Simulation summary

Formula & Symmetry & Theory & Result \\
\hline
tetragonal MgCdRh$_{8}$Zn$_{4}$Ge$_{2}$ & I4/mmm & GGA-PBEsol & second-order elastic constant C$_{33}$ 257.2 GPa; second-order elastic constant C$_{44}$ 103.9 GPa; polycrystalline Poisson's ratio ν (Hill average) 0.305; polycrystalline longitudinal sound velocity 5.418 km s⁻¹; transverse sound velocity v$_{t}$ of the polycrystalline aggregate 2.872 km s⁻¹; elastic Debye temperature θ$_{D}$ 399.3 K \\
tetragonal Ti$_{4}$FeRh & P4/mmm & WC & density of states within about 0.2 eV of the Fermi energy 0.857 states/eV per atom \\